First-principles data

We ran MACE-MPA-0 (machine-learned potential) on cubic double perovskite MgSr2TeO6 and found that its cell volume per atom is 12.9 Å³/atom. We ran PBEsol on In2AlPSb2 in Cm and found that its cell volume per atom is 29.4 Å³/atom.